Simulation summary

compound	symmetry	case	method	remark	result
a-InGaO (In:Ga = 3:1)	-	In atom (bonded to 6 O; 3.27 Å from the defect) at interstitial H (charge -1; as H on metal; nearest metals In at 1.9 Å, In at 2.0 Å, Ga at 2.7 Å, In at 3.2 Å and In at 3.2 Å)	LAK on r²SCAN geometries	such values missed their lab check, which had only other elements; a learned potential made the glass; usually not the lowest form at this charge; includes a lasting rearrangement of the glass; the sign means little, as η is near 1	quadrupole coupling C_Q of ¹¹⁵In -278 MHz
monoclinic hafnia	P2_1/c	complex of a vacant oxygen site and lutetium incorporated on the hafnium sublattice, in its lowest form at each charge	r2SCAN	not checked against measurements	relaxation volume (charge +1, Fermi level at the valence band top) 3.3 Å³; relaxation volume (charge +1, Fermi level at the conduction band bottom) 4.2 Å³; slope of the formation energy with tensile biaxial strain in the (001) plane (charge +1, Fermi level at the valence band top) -39 meV/%; slope of the formation energy with tensile strain under uniaxial stress along [100] (charge +1, Fermi level at the valence band top) 1 meV/%
near-interfacial V_O defect with one S atom added, a-Al2O3 on a-InGaZnO4	-	0.6 Å into the amorphous Al2O3 from interface 1	HISS	one site in one model; a lower structure may be missing; the passivant doesn't stay bonded at the defect; includes a wider rearrangement of the stack; an unsure charge correction; its depth differs with its charge; not checked against measurements	binding energy (positive if bound) relative to a free S atom (Fermi level at the VBM of amorphous InGaZnO4) 8.72 eV
GaP (gallium(III) phosphide)	-	technetium incorporated on the gallium sublattice, charge -1, spin 1/2, about C3v symmetry, nucleus: P with 4 Ga at 2.35 to 2.37 Å, 6.02 Å from the atom with the most spin, mean of 3 alike	HSE06	the isotropic part lacks core polarization	principal ³¹P hyperfine value (smallest in size) 69.7 MHz; principal ³¹P hyperfine value (middle in size) 70.5 MHz; principal ³¹P hyperfine value (largest in size) 85.7 MHz